{"formula": "α-cristobalite SiO2(101) with 4.9 single silanols per nm²", "case": "band of the C-C stretch of CH bonded to two C (mixed with the bend of CH bonded to two C; the 2nd highest in wavenumber of 4 such; one mode per cell) at the reacting site after the step O-H* + SiPh(OMe)3 → O-SiPh(OMe)2* + MeOH, 1.6 nm² cell", "xc": "rev-vdW-DF2", "remark": "such values missed their lab check in r2SCAN+rVV10; the product may have lower forms", "harmonic vibrational frequency [1/cm]": 1334}
{"formula": "SiHCl₃(a) → SiHCl₂(a) + Cl(a) on the W(110) facet", "xc": "harmonic transition-state theory on RPBE//rev-vdW-DF2", "remark": "it probably has a faster way to split; the saddle is mainly another motion than the bond's breaking; the reactant is unbound in this method, so this means little", "lg(k_fwd/s⁻¹) at 200 °C": 10.9, "lg(k_fwd/s⁻¹) at 300 °C": 11.1, "lg(k_fwd/s⁻¹) at 400 °C": 11.3}
{"formula": "w-GaN:Sc with Sc at 41.7% of cation sites", "case": "(0001)-oriented film at -1% biaxial strain, single Ga₂₈Sc₂₀N₄₈ special quasirandom structure, monodomain", "xc": "r2SCAN+rVV10", "remark": "this method missed its lab check", "substrate-clamped piezoelectric constant d33,f in the out-of-plane direction [pm/V]": 6.98}
{"formula": "Cu", "sg": "Fm-3m", "case": "interstitial F atom at an intrinsic stacking fault (ISF) on (111)", "xc": "PBEsol on r2SCAN geometries", "remark": "not checked against measurements", "E_seg at the most favorable fault site, negative for attraction to the fault [eV]": -0.246}
{"formula": "polar orthorhombic (Pca21) HfO2", "case": "(001) film at -3% biaxial strain", "xc": "G0W0@r2SCAN on r2SCAN+rVV10 geometries", "remark": "not checked against measurements", "calculated bandgap energy [eV]": 6.49}
{"formula": "reaction SiN(CH3)2* → N(CH3)2* + Si* on Ru/Si-terminated CsCl-type RuSi(110)", "xc": "harmonic transition-state theory on r2SCAN+rVV10//rev-vdW-DF2", "remark": "the same calculation in rev-vdW-DF2 missed its lab check on barriers", "lg(k_fwd/s⁻¹) at 200 °C": -3.3, "lg(k_fwd/s⁻¹) at 300 °C": -0.6, "lg(k_fwd/s⁻¹) at 400 °C": 1.3, "base-10 logarithm of the per-site reverse rate constant in s⁻¹ at 300 °C and unit coverages": 11.0}
{"formula": "CO adsorbed on the Al/Ni-terminated NiAl(110) surface", "xc": "RPBE//rev-vdW-DF2", "remark": "the same calculation in rev-vdW-DF2 missed its lab check on binding energies", "ΔG_ads (harmonic approximation, 200 °C, 10 Pa) [eV]": 0.22, "ΔG_ads (harmonic approximation, 300 °C, 10 Pa) [eV]": 0.44, "ΔG_ads (harmonic approximation, 400 °C, 10 Pa) [eV]": 0.67}
{"formula": "gas-phase dissociative ionization e⁻ + ZnMe(SH) → ZnMe + SH⁺ + 2 e⁻", "xc": "ωB97M-V//ωB97X-D3(BJ)", "remark": "not checked against measurements", "0 K thermochemical threshold energy [eV]": 14.11}
{"formula": "tungsten nitride (W₂N)", "sg": "I4₁/amd", "case": "r²SCAN geometry", "xc": "PBEsol + Boltzmann transport with a constant mean free path", "remark": "not checked against measurements; the lattice has imaginary phonons at 295 K in one or more functionals", "orbital magnetoresistance with the field perpendicular to the current (three-axis average, field × mean free path = 100 T nm) [%]": 1.2, "orbital magnetoresistance with the field perpendicular to the current (three-axis average, field × mean free path = 1000 T nm) [%]": 39, "three-axis-averaged longitudinal orbital magnetoresistance at Bλ = 100 T·nm [%]": 0.55, "three-axis-averaged longitudinal orbital magnetoresistance at Bλ = 1000 T·nm [%]": 16}
{"formula": "gas-phase reaction Li(mmp) → Li + mmp", "case": "mmp: 1-methoxy-2-methyl-2-propoxo", "xc": "a collision-limit estimate on r2SCAN-D4//PBE0-D3(BJ)", "remark": "not checked against measurements", "log10 of the upper limit to the high-pressure-limit rate constant (s⁻¹) at 200 °C": -25.5, "log10 of the upper limit to the high-pressure-limit rate constant (s⁻¹) at 300 °C": -18.1, "log10 of the upper limit to the high-pressure-limit rate constant (s⁻¹) at 400 °C": -12.9}
{"formula": "As in place of one N atom in the top plane of the TiN(100) surface", "case": "As displaced from the lattice site after relaxation", "xc": "rev-vdW-DF2", "remark": "this method missed its lab check on pure metals", "substitution energy (As taken from gaseous AsH3 minus 3/2 H2, N returned to gaseous NH3 minus 3/2 H2) [eV]": -0.55}
{"formula": "tetragonal MoB", "case": "r²SCAN geometry", "xc": "HSE06", "ρ₀λ product along a (constant mean free path approximation) [×10⁻¹⁶ Ω m²]": 9.32, "c-axis ρ₀λ figure of merit in the constant-mean-free-path approximation [×10⁻¹⁶ Ω m²]": 14.2, "product of bulk resistivity and electron mean free path ρ_0λ (constant λ, conductivity averaged over directions) [×10⁻¹⁶ Ω m²]": 10.5}
{"formula": "aluminum nitride (AlN)", "case": "N self-interstitial complexed with an interstitial H atom (Nᵢ–Hᵢ), charge +1, spin 1/2, about C1 symmetry, nucleus: Al with 4 N at 1.83 to 1.90 Å, 2.66 Å from the atom with the most spin", "xc": "HSE06", "²⁷Al quadrupolar coupling constant [MHz]": 13.0, "η_EFG": 0.38, "Voronoi atomic spin population ρ [electrons]": 0.018, "net s-electron spin within the atom's projector augmented-wave sphere [electrons]": 0.005, "l = 1 component of the spin population in the atom's PAW sphere [electrons]": 0.011, "d-orbital spin population in the atom's PAW sphere [electrons]": 0.006}
{"formula": "conversion of adsorbed CH₂C(C)CC(CH)CH₂ and adsorbed oxygen into adsorbed CH₂C(C)CC(CH)CH and adsorbed OH on Ru(10-15)", "xc": "rev-vdW-DF2", "C-H bond length in the transition state (breaking bond) [Å]": 1.48, "d(H–O) at the transition state for the incipient bond [Å]": 1.19, "rigid-slab imaginary frequency at the first-order saddle point, given as a positive number [1/cm]": 1426, "net charge on the adsorbate at the saddle point (Bader partitioning) [e]": -2.00, "zero-point energy correction to the forward activation energy [eV]": -0.17}
{"formula": "wurtzite-type GaN with zinc substituted on 12.5% and zirconium on 12.5% of the cation sites", "case": "fully relaxed, single Ga₃₆Zn₆Zr₆N₄₈ SQS, single domain", "xc": "HSE06", "remark": "not checked against measurements", "piezoelectric modulus e33 [C/m²]": 1.58, "piezoelectric modulus e31 [C/m²]": -0.58, "piezoelectric modulus e15 [C/m²]": -0.26, "effective thin-film piezoelectric coefficient e31,f [C/m²]": -1.20}
{"formula": "an isolated pair of neutral Mg and Tc atoms", "case": "lowest electronic state found, spin-unrestricted", "xc": "scalar-relativistic r2SCAN", "⟨S²⟩ value at R = 0.2 Å": 0.78, "⟨S²⟩ value at R = 0.25 Å": 0.75, "⟨S²⟩ value at R = 0.3 Å": 0.75, "⟨S²⟩ value at R = 0.35 Å": 0.76, "⟨S²⟩ value at R = 0.4 Å": 0.76, "⟨S²⟩ value at R = 0.45 Å": 0.75}
{"formula": "oxidation of SiH₃–SnH₃ (SiGeSn model cluster) at the Si–Sn bond by CH3COOOH(aq)", "case": "+3 explicit H2O, 1 M etchant, 1-step oxidation", "xc": "LC-ωPBE-D3(BJ)/SMD//B3LYP-D4", "remark": "this method missed its lab check; the change with temperature is unreliable", "log10(k_Eyring/s⁻¹) per bond at 80 °C with 1 mol/L etchant": -6.7}
{"formula": "calcium platinum antimonide (CaPtSb)", "sg": "Pnma", "case": "cell setting with b < a < c", "xc": "r²SCAN", "cell parameter a [Å]": 7.378, "unit-cell parameter b [Å]": 4.597, "lattice parameter c [Å]": 7.901}
{"formula": "fluorinated β-Ga₂O₃(010) with 11.6×10¹⁴ F/cm²", "case": "ligand transfer F* + HCl → Cl* + HF, which hands Cl to a top Ga atom (originally bonded to 3 F and 2 O), A = 1.37 nm² per surface cell", "xc": "r2SCAN+rVV10", "remark": "not checked against measurements; the surface is metastable, as it has a lower form", "adsorption energy E_ads prior to reaction, with negative values for exothermic adsorption [eV]": -0.73, "reaction energy from the separated reactants to the separated products [eV]": -0.38, "reaction energy before product desorption, relative to the separated reactants [eV]": -1.54, "E_des of the gaseous product [eV]": 1.16}
{"formula": "zinc-blende SiC", "case": "substitutional O impurity at the C site (OC), minimum-energy configuration at every charge state", "xc": "HSE06", "remark": "not checked against measurements", "charge-state +2 relaxation volume, Fermi level pinned to the valence band edge [Å³]": -1.6, "ΔV_rel (q = +2, E_F = E_C) [Å³]": -2.4, "change in formation energy per unit tensile biaxial strain in the (001) plane for charge state +2 with the Fermi level at the valence band maximum [meV/%]": 30, "formation energy change per unit tensile strain under [110] uniaxial stress, q = +2, E_F at the valence band maximum [meV/%]": 16}
{"formula": "amorphous indium gallium oxide with an atomic In:Ga ratio of 1:1", "case": "O atom (neighbours Ga at 1.89 Å (which has 4 O), Ga at 1.91 Å (4 O), In at 2.40 Å (5 O)), quenched structure 1 without defects, reorganized into a lower-energy form, spectrum broadened by 1 eV, energy scale aligned using the measured ZnO peak", "xc": "r2SCAN with half a core hole", "remark": "not checked against measurements; a learned potential made the glass", "σ_peak (O K-edge absorption, 1st of 3 peaks) [Mb]": 1.04, "O K-edge absorption cross section at the 2nd of 3 peaks [Mb]": 0.97, "oxygen K-edge X-ray absorption cross section at peak 3 of 3 [Mb]": 1.04}
{"formula": "V_O–2F complex near the a-SiO₂/a-InGaZnO₄ interface in model 2", "case": "in the amorphous SiO₂, 5.7 Å away from interface 1", "xc": "HSE06", "remark": "one site in one model", "integrated spin density in charge state 0 [μB]": 0.00}
{"formula": "gaseous MoCl2Br⁺", "case": "triplet, cation of: bromodichloromolybdenum", "xc": "ωB97X-D3(BJ)", "net atomic charge of molybdenum in the Hirshfeld scheme [e]": 0.80, "Hirshfeld partial charge on each chlorine atom [e]": 0.06, "net atomic charge of bromine in the Hirshfeld scheme [e]": 0.08, "Hirshfeld N_α − N_β for the Mo atom": 1.80, "Hirshfeld N_α − N_β for each Cl atom": 0.02, "Hirshfeld N_α − N_β for the Br atom": 0.16}
{"formula": "Hf(OMe)4 adsorbed on Si(100)-(2×1), with one Cl on each dimer atom", "case": "adsorbed as the whole molecule, 0.85 per square nanometre", "xc": "r2SCAN+rVV10", "remark": "at best metastable, as a reacted form is lower in r2SCAN+rVV10", "distortion energy of the surface on adsorption [eV]": 0.01, "adsorbate distortion energy [eV]": 0.07, "interaction term of the adsorption energy, with adsorbate and surface in their deformed geometries [eV]": -0.55, "nonlocal dispersion component of E_ads [eV]": -0.37}
{"formula": "Mg_Si substitutional defect at the Σ11 (113) symmetric [1-10]-tilt grain boundary in fluorite CoSi₂", "case": "Si-site substitution at the loosest site, GB area per solute 0.94 nm²", "xc": "r²SCAN", "remark": "not checked against measurements", "bulk-to-segregation-site energy difference for the solute, substitutional in bulk CoSi₂ as reference (negative = exothermic segregation) [eV]": -1.24}
{"formula": "adsorbed Si₂H₆ + adsorbed F → adsorbed SiH₃SiH₂ + adsorbed HF on Si-terminated Mo₃Si(110)", "xc": "rev-vdW-DF2", "Si-H bond length in the transition state (breaking bond) [Å]": 2.03, "d(H–F) at the transition state for the incipient bond [Å]": 1.29, "rigid-slab imaginary frequency at the first-order saddle point, given as a positive number [1/cm]": 1123, "net charge on the adsorbate at the saddle point (Bader partitioning) [e]": -0.71, "zero-point energy correction to the forward activation energy [eV]": -0.08}
{"formula": "Rh(C₂H₅)(CO)₂* → Rh(CO)₂* + C₂H₅* on Rh(111)", "xc": "RPBE//rev-vdW-DF2", "activation energy from the adsorbed reactant [eV]": 0.67}
{"formula": "In-Ga-Zn oxide (amorphous, 4:1:1 metal atomic ratio)", "case": "O atom (bonded to 3 In and 1 Zn; 2.96 Å from the defect) at interstitial H (charge -1; as H on metal; nearest metals Zn at 1.8 Å, In at 1.8 Å, In at 2.8 Å, Ga at 2.9 Å and In at 3.0 Å)", "xc": "HSE06 on r2SCAN geometries", "remark": "such values missed their lab check; a learned potential made the glass; usually not the lowest form at this charge", "NQCC C_Q for ¹⁷O [MHz]": -2.81}
{"formula": "Cu₂O(100) with 5.6 bridging OH/nm² (model of native copper oxide)", "case": "reaction [C2H5O]* + MoCl5 → Cl* + [C2H5O]MoCl4 at a full inhibitor layer of ethanol (bound by EtOH + OH* → C2H5O* + H2O; 5.6 per nm²), less one molecule per cell,, in-plane cell area 1.43 nm², pressure of the gas 10 Pa", "xc": "transition-state theory on optB88-vdW//r2SCAN+rVV10", "remark": "not checked against measurements; from a constrained structure, not a true saddle; in the adsorbed product the ligand only bridges to the surface; other bonds change too; with estimated vibrations", "base-10 logarithm of the per-site net rate in s⁻¹ at 250 °C, assuming no competing reactions": 4.1, "base-10 logarithm of the per-site net rate in s⁻¹ at 400 °C, assuming no competing reactions": 4.1, "base-10 logarithm of the per-site net rate in s⁻¹ at 550 °C, assuming no competing reactions": 3.8}
{"formula": "gas-phase dissociative ionization e⁻ + Ta(CH2Ph)Cl4 → TaCl4⁺ + CH2Ph + 2 e⁻", "xc": "ωB97M-V//ωB97X-D3(BJ)", "remark": "not checked against measurements", "0 K thermochemical threshold energy [eV]": 9.24}
{"formula": "AuCu3-type LuPd₃", "xc": "RPBE + Boltzmann transport with electron-phonon scattering", "remark": "the same calculation in r2SCAN missed its lab check on Hall coefficients for a constant mean free path", "ordinary low-field Hall coefficient R_H at 295 K (negative for electrons) [×10⁻¹⁰ m³/C]": 0.954, "phonon-limited Hall mobility μ_H at 295 K [cm² V⁻¹ s⁻¹]": 9.2}
{"formula": "gas-phase reaction RhCp(C2Me2)(CO) → RhCp(C2Me2) + CO", "case": "C2Me2: 2-butyne", "xc": "a collision-limit estimate on ωB97M(2)//PBE0-D3(BJ)", "remark": "not checked against measurements", "log10 of the upper limit to the high-pressure-limit rate constant (s⁻¹) at 200 °C": 4.5, "log10 of the upper limit to the high-pressure-limit rate constant (s⁻¹) at 300 °C": 6.7, "log10 of the upper limit to the high-pressure-limit rate constant (s⁻¹) at 400 °C": 8.3}